Computed values

We ran DFT (PBE) on monoclinic Rb3HfSbS2 (Cm) and found that its density is 4.05 g/cm³, its energy above competing phases is 45 meV/atom and its cohesive energy is 3.45 eV/atom. We ran DFT-LDA on PdBiSb (I4/mmm) and found that its density is 10.07 g/cm³ and its states at Fermi level is 0.51 per eV per atom.